First-principles data

formula  symmetry  system  theory  remark  result
WN (tungsten mononitride)  Pm-3m  Na diffusing interstitially  r2SCAN  -  net Bader charge of the Na atom in the transition state 0.79 e; magnetic moment of Na at the transition state 0.01 μ_B; V_rel (saddle point) 12.5 Å³; d_min(Na-N) at the TS 2.11 Å
sphalerite (zinc monosulfide)  -  H_i-Na_Zn associate, charge 0, atom: Na with 6 S at 2.53 to 3.13 Å and 3 Zn at 2.84 Å, part of the defect  r2SCAN  leaves out electrons in basins with no nucleus  Na Bader charge q (ground state) 0.82 e